Simulation summary

compound, space group, case, theory, remark, formation energy [eV per atom], measured
MnCl2, -, sheet, rVV10, not the ground state, -1.16, -
Ge₆Sn₂Se₇Te, No. 6, -, MACE-MPA-0 (machine-learned potential), -, -0.25, -
BaHfGe₂O₇, No. 74, -, SevenNet-l3i5+D3(BJ) (machine-learned potential), -, -2.35, -
Mn2Co2V2O9, P-3c1, -, PBE+U, -, -2.00, -
Co2SO5, C2, -, PBE+U, -, -1.61, -
PbSrHf2O6, P4/mmm, -, DFT (r2SCAN), -, -3.28, -
AgCu2Br3, I-4m2, -, PET-OMat-S (machine-learned potential), -, -0.39, -
InGa₃P₂Sb₂, No. 6, -, r²SCAN+D3(BJ), doubtful: it includes the strain energy of another functional's geometry, -0.22, -
Ti₆VSiC₄, No. 187, -, WC, doubtful: it includes the strain energy of another functional's geometry, -0.74, -
TiVSi₂, No. 25, -, DFT (r2SCAN), -, -0.41, -
Hg₆SeTe₅, No. 8, -, PBE+D3, doubtful: it includes the strain energy of another functional's geometry, -0.09, -
HfVO₄, No. 7, -, DFT (PBEsol), -, -3.01, -
Fe₂NiP₂O₈, No. 14, -, PBE+U, -, -2.25, -
Al2B3P5, R3m, -, DFT (LDA), doubtful: it includes the strain energy of another functional's geometry, -0.28, -
Y2O3, P42/mcm, -, DFT (PBEsol), -, -3.35, "Y2O3 (Ia-3): formation enthalpy = -1908.5 kJ/mol, or -3.9561 eV/atom"
MgCdZn2S4, P3m1, -, DFT (PBEsol), -, -0.90, -
ordered Ga₀.₄Al₀.₆As, No. 160, -, optB88-vdW, -, -0.51, -
Hg₂Cd₃S₄Se, No. 160, -, DFT (r2SCAN), doubtful: it includes the strain energy of another functional's geometry, -0.55, -
Ru2Pt, P63/mmc, -, SevenNet-l3i5 (machine-learned potential), -, 0.06, -
Cd₄SSeTe₂, No. 6, -, PET-OMat-S (machine-learned potential), doubtful: it includes the strain energy of another functional's geometry, -0.36, -
RuCo2Si6, I4/mmm, -, PET-OMat-S (machine-learned potential), -, -0.38, -
Ca₂AsBr, No. 187, -, optB88-vdW, -, -1.56, -
HfNbSn2O8, P-4m2, -, DFT (LDA), doubtful: it includes the strain energy of another functional's geometry, -2.65, -
Hf3Ti3C4, P3m1, -, DFT (PBE), doubtful: it includes the strain energy of another functional's geometry, -0.74, -